Within DFT (PBEsol), MgP2H4 (Pna2_1, orthorhombic) is found to have a total magnetic moment per atom of 0.00 μB per atom.

Pb2Si3O8 (I-43m, cubic) was studied in r2SCAN meta-GGA, where its total magnetic moment per atom equals 0.00 μB per atom.

Within r2SCAN meta-GGA, CsYHg4 (P6/mmm, hexagonal) is found to have a 300 K resistivity of 8-nm-wide square nanowires calculated with the r²SCAN functional of 88.4 μΩ cm.

TlOCN (Ima2) was studied in rev-vdW-DF2, where its total magnetic moment per atom equals 0.00 μB per atom.